Computed values

1. N2S3Cl2, Br substituting for S (site 3 of 3) in a sheet, 1 in 15: DFT-LDA total spin moment m<sub>s</sub> of the cell 1 μB, maximum spin magnetic moment on a single atom 0.270 μB
2. FeCa<sub>2</sub>SbO<sub>6</sub> [P2<sub>1</sub>/c], substitutional cobalt on the iron site, 1 in 4: DD-PBE0 (remark: not the ground state) calculated max. energy gap near E<sub>F</sub> 2.351 eV, calculated gap between the highest occupied and lowest unoccupied levels 2.351 eV, total spin moment m<sub>s</sub> of the cell 19 μB, maximum spin magnetic moment on a single atom 4.122 μB
3. Zr<sub>5</sub>P<sub>2</sub>Se<sub>4</sub> [C2/m], substitutional scandium on the zirconium site (site 1 of 3), 1 in 15: r²SCAN+D3(BJ) cell length a 6.395 Å, unit cell dimension b 3.692 Å, c 19.39 Å, mean distance between the dopant and its 6 nearest neighbours 2.726 Å, per-atom volume change ΔV/V<sub>0</sub> 0.089 %
4. AlPtSc [Pnma], (001) face, 15.0 Å film: HSE12s+SOC calculated band gap 0.00 eV
5. Ti<sub>2</sub>NbCr<sub>3</sub>N<sub>6</sub> [P3m1], neutral nitrogen vacancy (site 3 of 6), 48-atom cell, from the pure elements: r2SCAN meta-GGA formation energy 2.77 eV
6. Sn<sub>2</sub>Ag<sub>4</sub>Ba<sub>3</sub> [C2/m]: r2SCAN meta-GGA density of states N(E) averaged over approximately E<sub>F</sub> ± 0.2 eV 0.530 states/eV per atom
7. Ti<sub>2</sub>HfN<sub>3</sub> [P-1], neutral hydrogen interstitial, 24-atom cell: HSE12 density of states N(E) averaged over approximately E<sub>F</sub> ± 0.4 eV 0.285 states/eV per atom
8. Ti4SbN2S [P-6m2]: PET-MAD-S 1.6 (machine-learned potential) (remark: without LO-TO splitting) highest Γ-point phonon frequency 521 1/cm